Simulation summary

PET-OMat-S (machine-learned potential) gives a neutral Ni-site vacancy (V_Ni) (site 3 of 5) in tetragonal Cr-Ni-Ga compound CrNi14Ga (P4/mmm) (supercell size: 32 atoms, reference: pure elements) an energy of formation of 1.74 eV.